First-principles data

At the HSE06 (relaxed in HSE06) level, H at an interstitial site in low-density amorphous InGaZnO₄, ρ = 5.24 g cm⁻³ (realization no. 7 of the 168-atom cell, electron chemical potential at the CBM, atomic reference ½H₂) (remark: a learned potential made the glass; the activation energy is too high, to judge by measurements) shows a sum of the lowest formation energy and the long-range migration barrier, charge +1 of 0.40 eV.